Computed values

r2SCAN run on Mg2YSi2 in P2/m, As_Si defect, site fraction 1/12 finished: energy of substitution = -0.66 eV
PBEsol run on In6GaAs2Sb5 in R3m finished: C33 = 87.43 GPa, C44 = 19.42 GPa, ν (Hill average) = 0.299, HV (empirical estimate) = 3.207 GPa
HSE06 run on TlCu3S2 (110) surface in C2/m, d_slab = 10.9 Å finished: ionisation energy = 5.10 eV
PBEsol run on B2 PdCu in Pm-3m, Ni_Pd defect, site fraction 1/16 finished: a = 2.953 angstrom, average nearest-neighbor distance at the 8-coordinate dopant site = 2.497 angstrom, per-atom volume change ΔV/V0 = -0.909 %